Compound  Symmetry  System  Method  net magnetic moment μ [μB per atom]
Fe2Si (diiron silicide)  P-3m1  sheared by +0.75% between the [0001] and [11-20] axes  PBEsol+SOC  0.67